Calculated properties

[DFT-r2SCAN] N on O's site in amorphous InGaZnO4, at an O site originally bonded to Ga at 1.81 Å, Zn at 2.00 Å, In at 2.10 Å (remark: a learned potential made the glass; not checked against measurements, and a related check on crystals missed; one site in one model): reaction energy E_r for occupying the vacant O site from ½N₂ (charge state going from 0 to -1, electron chemical potential at the CBM, negative if downhill) = 0.75 eV, reaction energy E_r for occupying the vacant O site from ½N₂ (charge state going from +2 to -1, electron chemical potential at the CBM, negative if downhill) = 1.10 eV